Simulation summary

crystal & space group & case & theory & remark & result \\
\hline
cubic MgS$_2$ & Pa$\bar{3}$ & n-type conduction & HSE06 with spin–orbit coupling & - & thermoelectric power at 900 K and a carrier density of 1e+18 cm⁻³ -785 μV K⁻¹; thermoelectric power at 900 K and a carrier density of 1e+19 cm⁻³ -586 μV K⁻¹; thermoelectric power at 900 K and a carrier density of 1e+20 cm⁻³ -389 μV K⁻¹; thermoelectric power at 900 K and a carrier density of 1e+21 cm⁻³ -197 μV K⁻¹ \\
monoclinic Bi$_2$GeO$_5$ & C2/c & n-type conduction & r²SCAN with spin–orbit coupling & - & thermoelectric power at 900 K and a carrier density of 1e+18 cm⁻³ -683 μV K⁻¹; thermoelectric power at 900 K and a carrier density of 1e+19 cm⁻³ -484 μV K⁻¹; thermoelectric power at 900 K and a carrier density of 1e+20 cm⁻³ -287 μV K⁻¹; thermoelectric power at 900 K and a carrier density of 1e+21 cm⁻³ -97 μV K⁻¹ \\
tetragonal TaCuAg$_2$Te$_4$ & P-42m & n-type conduction & HSE06 with spin–orbit coupling & - & thermoelectric power at 900 K and a carrier density of 1e+18 cm⁻³ -732 μV K⁻¹; thermoelectric power at 900 K and a carrier density of 1e+19 cm⁻³ -534 μV K⁻¹; thermoelectric power at 900 K and a carrier density of 1e+20 cm⁻³ -338 μV K⁻¹; thermoelectric power at 900 K and a carrier density of 1e+21 cm⁻³ -150 μV K⁻¹ \\
BaCa2Te3 & P-3m1 & electrons & r²SCAN with spin–orbit coupling & - & thermoelectric power at 900 K and a carrier density of 1e+18 cm⁻³ -631 μV K⁻¹; thermoelectric power at 900 K and a carrier density of 1e+19 cm⁻³ -434 μV K⁻¹; thermoelectric power at 900 K and a carrier density of 1e+20 cm⁻³ -241 μV K⁻¹; thermoelectric power at 900 K and a carrier density of 1e+21 cm⁻³ -80 μV K⁻¹ \\
BaSr5Te6 & C2/m & electrons & r²SCAN with spin–orbit coupling & - & thermoelectric power at 900 K and a carrier density of 1e+18 cm⁻³ -624 μV K⁻¹; thermoelectric power at 900 K and a carrier density of 1e+19 cm⁻³ -426 μV K⁻¹; thermoelectric power at 900 K and a carrier density of 1e+20 cm⁻³ -233 μV K⁻¹; thermoelectric power at 900 K and a carrier density of 1e+21 cm⁻³ -79 μV K⁻¹ \\
Hg2SeS & I-42d & electrons & r²SCAN with spin–orbit coupling & The undoped crystal's own electrons and holes change the coefficient by 10 μV/K or more up to 10¹⁸ per cm³ at 300 K, up to 10¹⁹ at 600 K and up to 10¹⁹ at 900 K, and the second set's often at heavier doping and lower temperature too. Those values hang on the gap, and on giving electrons and holes the same relaxation time. r2SCAN can close a real gap. HSE06 gives these bands a gap of 0.01 eV & thermoelectric power at 900 K and a carrier density of 1e+18 cm⁻³ -34 μV K⁻¹; thermoelectric power at 900 K and a carrier density of 1e+19 cm⁻³ -54 μV K⁻¹ \\
rhombohedral Ba$_3$MoO$_6$ & R$\bar{3}$ & hole transport & HSE06 with spin–orbit coupling & The holes are so heavy that they may hop rather than move in bands, which the calculation assumes & thermoelectric power at 900 K and a carrier density of 1e+18 cm⁻³ 877 μV K⁻¹; thermoelectric power at 900 K and a carrier density of 1e+19 cm⁻³ 679 μV K⁻¹; thermoelectric power at 900 K and a carrier density of 1e+20 cm⁻³ 480 μV K⁻¹; thermoelectric power at 900 K and a carrier density of 1e+21 cm⁻³ 283 μV K⁻¹ \\
orthorhombic Ba$_2$SrF$_6$ & Immm & hole transport & r²SCAN with spin–orbit coupling & The holes are so heavy that they may hop rather than move in bands, which the calculation assumes & thermoelectric power at 900 K and a carrier density of 1e+18 cm⁻³ 919 μV K⁻¹; thermoelectric power at 900 K and a carrier density of 1e+19 cm⁻³ 721 μV K⁻¹; thermoelectric power at 900 K and a carrier density of 1e+20 cm⁻³ 523 μV K⁻¹; thermoelectric power at 900 K and a carrier density of 1e+21 cm⁻³ 325 μV K⁻¹ \\